* LaIrCu (#74): HISS+SOC DOS near EF (about ±0.2 eV) 0.276 states/eV per atom
* DyCuPb (#186): DFT-r2SCAN DOS near EF (about ±0.2 eV) 1.604 states/eV per atom, spin polarization near the Fermi level -92.53 %, maximum site-projected spin moment 4.727 μB
* Ti₆CSe₂ (#12), (001)-plane biaxial strain: -1.2%: rMS-RPBEl DOS near EF (about ±0.2 eV) 0.644 states/eV per atom
* V2Pb (I4/mmm): vdW-DF-C09 DOS near EF (about ±0.2 eV) 0.679 states/eV per atom, mean magnitude of the group velocity on the Fermi surface 3.067 10⁵ m/s
* GdZn2Ge2 (I4/mmm), on the lattice of GdCu2Ge2: BEEF-vdW DOS near EF (about ±0.2 eV) 0.442 states/eV per atom, spin polarization near the Fermi level -24.65 %, maximum site-projected spin moment 6.693 μB
* BaGa2SnO6 (P4/mmm): DFT-r2SCAN DOS near EF (about ±0.2 eV) 0.301 states/eV per atom
* Nb₄P₅ (#87), (001)-plane biaxial strain: +1%: DFT (LDA) DOS near EF (about ±0.2 eV) 0.561 states/eV per atom
* Nb₆NiPt (#200): MS-PBEl DOS near EF (about ±0.2 eV) 1.117 states/eV per atom
* VRh₃ (#221): vdW-DF-C09 DOS near EF (about ±0.2 eV) 0.594 states/eV per atom, mean magnitude of the group velocity on the Fermi surface 4.887 10⁵ m/s, G_Hill 172.5 GPa, isotropic Young's modulus in the Voigt–Reuss–Hill (VRH) scheme 430.6 GPa, C11 445.3 GPa, C12 204.3 GPa
* Mn2Fe3Pd2 (I4mm), on the lattice of Mn2Fe3Ni2: DFT-PBEsol (remark: doubtful) DOS near EF (about ±0.2 eV) 0.989 states/eV per atom, spin polarization near the Fermi level 21.86 %
* elemental iron (Fe) (#225), +1.5% strain along the [111] axis, no transverse cell relaxation: DFT (LDA) DOS near EF (about ±0.2 eV) 1.637 states/eV per atom, mean magnitude of the group velocity on the Fermi surface 3.726 10⁵ m/s
* TaAl (P4/mmm): LAK DOS near EF (about ±0.2 eV) 0.380 states/eV per atom, mean magnitude of the group velocity on the Fermi surface 6.336 10⁵ m/s
* Mo₂ReS₄Se₂ (#156): optB88-vdW DOS near EF (about ±0.2 eV) 0.308 states/eV per atom
* BaYCuNiO5 (P4mm): DFT-PBEsol DOS near EF (about ±0.2 eV) 0.411 states/eV per atom
* Zr₃ZnIn₂ (#123): DFT-r2SCAN DOS near EF (about ±0.2 eV) 0.657 states/eV per atom, G_Hill 49.42 GPa, isotropic Young's modulus in the Voigt–Reuss–Hill (VRH) scheme 128.0 GPa, C11 152.1 GPa, C12 77.56 GPa, C13 82.25 GPa
* Hf4FeCu3 (P4/mmm): PBEsol+SOC DOS near EF (about ±0.2 eV) 1.072 states/eV per atom, maximum site-projected spin moment 0.845 μB, maximum absolute site-resolved orbital moment m_orb 0.023 μB
* ReRu₂Sb (#139): DFT-HSE06 DOS near EF (about ±0.2 eV) 0.776 states/eV per atom, mean magnitude of the group velocity on the Fermi surface 3.745 10⁵ m/s
* SRO214 (Sr₂RuO₄) (#139), at a pressure of 15 GPa: rev-vdW-DF2 DOS near EF (about ±0.2 eV) 0.436 states/eV per atom
* Ge (Im-3m): DFT-PBEsol DOS near EF (about ±0.2 eV) 0.498 states/eV per atom, mean magnitude of the group velocity on the Fermi surface 15.65 10⁵ m/s
* MoNiAg₂Al₆ (#38): BEEF-vdW DOS near EF (about ±0.2 eV) 0.332 states/eV per atom
* TaW₅Mo (#42), (001)-plane biaxial strain: -1.5%: DFT-HSE06 DOS near EF (about ±0.2 eV) 0.328 states/eV per atom, E_strain 11.67 meV/atom, ⟨σ∥⟩ (tension positive) -8.015 GPa
* ordered Sn₀.₂Si₀.₈ (#119), at the lattice parameters of GeSi₄: DFT (LDA) DOS near EF (about ±0.2 eV) 0.030 states/eV per atom
* Sc4AgNi2Zn (R-3m): DFT-PBEsol DOS near EF (about ±0.2 eV) 0.749 states/eV per atom, G_Hill 36.38 GPa, isotropic Young's modulus in the Voigt–Reuss–Hill (VRH) scheme 97.55 GPa, C11 155.0 GPa, C12 78.77 GPa, C13 75.13 GPa
* Ta₆PdPt (#200): BEEF-vdW DOS near EF (about ±0.2 eV) 1.077 states/eV per atom